DFT results

3C-SiC (space group F-43m), Cr on C's site, charge +1, 3 unpaired electrons, Cr relaxed off the site, like an interstitial beside a vacancy, no free-carrier scattering by r²SCAN + T-matrix and Boltzmann transport (remark: this method missed its lab check on dopants that give free carriers; the defect's scattering is probably a little low; leaves out scattering by the defect's spin or reorientation; may not be converged in the phonon mesh) => threshold defect concentration (lowering the lattice thermal conductivity at 300 K by 10%) 2.2e+18 cm⁻³, threshold defect concentration (lowering the lattice thermal conductivity at 300 K by 50%) 3.9e+19 cm⁻³